Crystal	Space group	Method	Result
KTa3S6	P-62m	r²SCAN	magnetic moment per atom 0.00 μ_B/atom
triclinic MgS2O7	P1	DD-RSH-CAM	computed energy band gap 11.14 eV
tetragonal Sc4Se4S	I4/m	r²SCAN	magnetic moment per atom 0.00 μ_B/atom
MgMn6Sn4Si2	P6/mmm	r²SCAN	magnetic moment per atom 0.00 μ_B/atom